DFT results

Calculations on ZnInF4 in P1 with r²SCAN yield an electron effective mass of 0.94 m_e.
With r²SCAN, we obtain for RbLa(SO4)2 in P2/c a field gradient Vzz (Rb) of -3.15 ×10²¹ V/m², a field gradient's asymmetry (Rb) of 0.71, a quadrupole coupling size (Rb) of 10.2 MHz, a highest NQR line (Rb) of 5.50 MHz, a field gradient Vzz (La) of -6.87 ×10²¹ V/m² and a field gradient's asymmetry (La) of 0.71.
With r²SCAN+rVV10, we obtain for KLaMgBr6 in P-31c a distance to the next valence band of 0.00 eV.
With r²SCAN, we obtain for CsRb2Sn2F7 in C2/m a distance to the next valence band of 0.45 eV.